Calculated properties

With transition-state theory on rev-vdW-DF2//r2SCAN+rVV10, we obtain for (benzene)(1,3-cyclohexadiene)ruthenium adsorbed on bare Cu(111) (0.88 nm² cell) (remark: this method missed its lab check on desorption) an activation energy of non-dissociative desorption at 250 °C (Arrhenius) of 0.58 eV, a base-10 logarithm of the rate constant for desorption of the intact molecule in s⁻¹ at 150 °C of 10.2, a base-10 logarithm of the rate constant for desorption of the intact molecule in s⁻¹ at 250 °C of 11.5, a base-10 logarithm of the rate constant for desorption of the intact molecule in s⁻¹ at 350 °C of 12.4 and a base-10 logarithm of the rate constant for desorption of the intact molecule in s⁻¹ at 450 °C of 13.0.

Calculations on the reaction O-[C3H9Si]* + Hf(NMe2)4 → O-Hf(NMe2)3* + [C3H9Si]NMe2 (Hf(NMe2)4 = tetrakis(dimethylamido)hafnium) at a full inhibitor layer of (dimethylamino)trimethylsilane (bound by SiMe3(NMe2) → SiC3H9* + C2H6N*; 0.8 per nm²) on bare amorphous HfO2 (1.19 nm² cell, gas at 10 Pa) with transition-state theory on ωB97M-V//r2SCAN+rVV10 (remark: not checked against measurements; one patch of a glass that a learned potential made; with estimated vibrations) yield a log10 of net reaction events per site per second at 150 °C, disregarding competing reactions of -3.7, a log10 of net reaction events per site per second at 250 °C, disregarding competing reactions of -0.7 and a log10 of net reaction events per site per second at 350 °C, disregarding competing reactions of -1.6.

Calculations on the reaction O-H* + Cu(dmap)2 → O-Cu(dmap)* + Hdmap (Cu(dmap)2 = bis(1-dimethylamino-2-propoxo)copper) on amorphous SiO₂ with 4.1 OH/nm² (surface cell area 1.45 nm², p = 10 Pa) with transition-state theory on ωB97M-V//r2SCAN+rVV10 (remark: r2SCAN+rVV10 missed its lab check on sticking probabilities; no saddle was found; one patch of a glass that a learned potential made; the slab has a lower form) yield a log10 of the reaction probability per impingement at T = 250 °C of 0.0.

With rev-vdW-DF2//r2SCAN+rVV10, we obtain for the reaction Al(iBu)3 → Al(iBu)2* + iBu* (Al(iBu)3 = triisobutylaluminium) at a full inhibitor layer of (dimethylamino)trimethylsilane (bound by SiMe3(NMe2) → SiC5H14N* + ½ H2; 2.0 per nm²), less one molecule per cell, on bare (110) face of tungsten (surface cell area 1.48 nm²) (remark: not checked against measurements) a reaction energy to the adsorbed products, relative to the separated reactants of -1.73 eV.

Calculations on H2 adsorbed on TiN(111), with a full layer of O in the places of the next N, and H on one O in three, carrying the product of O-H* + Ru(acac)2(CO)2 → O-Ru(acac)(CO)2* + Hacac (surface cell area 1.62 nm²) with transition-state theory on rev-vdW-DF2//r2SCAN+rVV10 (remark: not checked against measurements; the precursor's own reaction is doubtful) yield a base-10 logarithm of the rate constant for desorption of the intact molecule in s⁻¹ at 250 °C of 13.0, a base-10 logarithm of the rate constant for desorption of the intact molecule in s⁻¹ at 350 °C of 13.0 and a base-10 logarithm of the rate constant for desorption of the intact molecule in s⁻¹ at 450 °C of 12.9.

With transition-state theory on optB88-vdW//r2SCAN+rVV10, we obtain for the reaction [C6H6N]* + MoCl5 → Cl* + [C6H6N]MoCl4* at a full inhibitor layer of aniline (bound by aniline → C6H6N* + ½ H2; 3.3 per nm²) on bare (101̄0) face of ruthenium (surface cell area 0.92 nm², p = 10 Pa) (remark: not checked against measurements; each molecule is taken to wait as the bound ion; its electronic state is in doubt; r2SCAN+rVV10's magnetism here may be an artefact; with estimated vibrations) a log10(k_rev/s⁻¹) at 400 °C of 10.0.